When SiH2OC(CH3)(CHC(CH3)(O))* → acac* + SiH2* on Ru(10-15) (acac: acetylacetonate) is calculated with r²SCAN+rVV10//rev-vdW-DF2 (remark: the same calculation in rev-vdW-DF2 missed its lab check; only an estimate, as no saddle converged), the E_TS − E_IS, with the adsorbed reactant as initial state is 0.41 eV.
We ran optB88-vdW//rev-vdW-DF2 on MoF2(ads) → MoF(ads) + F(ads) on Mo(110) at an I precoverage of 6.2 nm⁻² (1.12 nm² surface supercell) (remark: the same calculation in rev-vdW-DF2 missed its lab check on clean surfaces' barriers; the saddle has no imaginary mode on a rigid slab) and found that its E_TS − E_IS, with the adsorbed reactant as initial state is 0.49 eV, its activation barrier for the back reaction starting from separately adsorbed products is 0.66 eV and its transition-state energy relative to that on the clean surface, both referenced to the gas phase is 0.91 eV.
We ran optB88-vdW//rev-vdW-DF2 on Rh(CH2CHCH2)3* → Rh(CH2CHCH2)2(CH2CHCH)* + H* on Rh(111) precovered with 3.2 CH2CHCH2/nm² (1.57 nm² surface supercell) (remark: the same calculation in rev-vdW-DF2 missed its lab check on clean surfaces' barriers) and found that its E_TS − E_IS, with the adsorbed reactant as initial state is 1.16 eV and its transition-state energy referenced to the vapor-phase reactant is 0.55 eV.
When IrH(CO)* dissociation to Ir(CO)* + H* at the (111) surface of iridium is calculated with r²SCAN+rVV10//rev-vdW-DF2 (remark: the same calculation in rev-vdW-DF2 missed its lab check), the E_TS − E_IS, with the adsorbed reactant as initial state is 0.32 eV.
When MoO(NH)* → MoO* + NH* on the Mo/N-terminated β-Mo2N(001) surface is calculated with RPBE//rev-vdW-DF2, the E_TS − E_IS, with the adsorbed reactant as initial state is 1.81 eV.
We ran RPBE//rev-vdW-DF2 on the reaction CH2N* → CH2* + N* on Si-terminated hexagonal MoSi2(10-11) and found that its E_TS − E_IS, with the adsorbed reactant as initial state is 0.86 eV.
When cyclo[CH2CH2CH2CH2CH2]* + * → cyclo[CH2CH2CH2CH2CH]* + H* over Ni(111) is calculated with r²SCAN+rVV10//rev-vdW-DF2 (remark: the same calculation in rev-vdW-DF2 missed its lab check), the E_TS − E_IS, with the adsorbed reactant as initial state is 0.84 eV and the transition-state energy referenced to the vapor-phase reactant is 0.20 eV.
When the reaction Al(Me-amd)* → Al* + Me-amd* on Al-terminated θ-CuAl2(001) precovered with 8.2 N per nm² (1.46 nm² cell, Me-amd: N,N'-dimethylacetamidinate) is calculated with optB88-vdW//rev-vdW-DF2 (remark: the same calculation in rev-vdW-DF2 missed its lab check on clean surfaces' barriers; the surface itself rearranges; the saddle has no imaginary mode on a rigid slab; the search may have missed a lower arrangement of the layer; may include a further rebuilding of the surface; the barrier may be too low, as DFT didn't follow the whole path; DFT didn't follow the whole path), the E_TS − E_IS, with the adsorbed reactant as initial state is 0.96 eV.
When the cleavage of adsorbed CH3CCH2 into adsorbed CH3CCH and one H adatom on the Si-terminated (021) face of TiSi2 in the C49 structure (lattice constants ordered a < c < b) is calculated with RPBE//rev-vdW-DF2, the E_TS − E_IS, with the adsorbed reactant as initial state is 0.68 eV.